Computed values

Calculations on AgCd4P11 (F-43m) with HSE06 yield a calculated band gap of 0.72 eV.
With HSE06+D3, we obtain for BONH2 (P21/m) a calculated band gap of 6.06 eV.
Calculations on Sr2Nd4Y2Bi4O6Te (I4/mmm) with r2SCAN yield a Young's modulus of 73 GPa.
Calculations on Re4CN (P-6m2) (gap: HSE06, wavelength: 365, period: 100, width: 30, height: 150) with an index that was given by hand (remark: with an index that was given by hand) yield a wire-grid transmittance at 365 nm of 58 %, a film's refractive index n at 365 nm of 4.01 and a film's extinction coefficient k at 365 nm of 2.47.
With HSE06, we obtain for GaSbSeS2 (Cmc21) a calculated least direct gap of 2.19 eV.
With HSE06, we obtain for Sr2Si5N8 (Cc) a calculated band gap of 4.55 eV. Experiment gives Sr2Si5N8 (Pmn21) an optical gap of 4.4 eV (approximate, reflection spectrum).
Calculations on NaLi2Bi (Fm-3m) (temperature: 300, bands: hse06, carriers: electrons, doping: 19) with AMSET without the carriers' screening of phonons (r²SCAN's bands fitted to HSE06's, with spin-orbit coupling) yield a mobility of electrons at 300 K by AMSET of 141 cm²/(V s), a mobility of electrons at 300 K by AMSET along the second-best axis of 141 cm²/(V s), a share of polar phonons in the pure crystal's scattering of electrons at 300 K of 99 %, a rate at which polar phonons scatter electrons in the pure crystal at 300 K of 48.2 per ps, a mobility with 10¹⁹ electrons per cm³ at 300 K by AMSET of 106 cm²/(V s) and a conductivity with 10¹⁹ electrons per cm³ at 300 K by AMSET of 170 S/cm.
With PBEsol, we obtain for Sc6O5N (P-3m1) a density of 4.66 g/cm³, an energy above competing phases of 17 meV/atom and a states at Fermi level of 0.36 per eV per atom.
With HSE06, we obtain for MgAs2Cl2 (P-3m1) a complexity factor of the holes in HSE06 of 3.4, a hole mass in HSE06, in the lightest direction of 0.24 mₑ, a hole mass in HSE06, in the heaviest direction of 16.99 mₑ, a least vertical distance from the holes' band to the next, near its edge, in HSE06 of 0.08 eV, an assured complexity factor of the holes in HSE06 of 3.4 and an assured density-of-states mass of the holes in HSE06 of 0.80 mₑ.
Calculations on Cu4SnP10 (R3m) (temperature: 600, bands: hse06, carriers: electrons, doping: 19) with perturbation theory (r²SCAN) yield an electronic permittivity, as AMSET was given it of 14.3.
With HSE06, we obtain for LiB6C (Amm2) a net moment of 0.00 μB per atom.
With r2SCAN, we obtain for a (0001)-oriented surface of ScInS2 (R-3m) an ionization potential of 4.69 eV.
With HSE06, we obtain for gallium arsenate (Cmmm) a calculated least direct gap of 2.82 eV.
Calculations on B2 LaMg with r2SCAN yield a logarithmic mean energy of the phonons that couple in r2SCAN of 9.4 meV, a London penetration depth without defects in r2SCAN of 70 nm, a coherence length without defects in r2SCAN of 184 nm, a spread of the superconducting gap over the Fermi surface in r2SCAN of 38 % and a product of λ and the phonons' mean square energy of 105 meV².
Calculations on Cs3As4P3 (R3) with r²SCAN+rVV10 yield an energy of formation of -0.42 eV per atom.
With r²SCAN+U, we obtain for BiNi2ScO6 (R3) a bulk modulus of 171 GPa.